Calculated properties

cubic boron monophosphide, tungsten at the boron position, defect charge +1, spin magnetic moment 2 μ_B by r2SCAN => distance from W to P (the 4 nearest P) 2.26 Å, stretching force constant between W and P (the 4 nearest P) 18.8 eV/Å²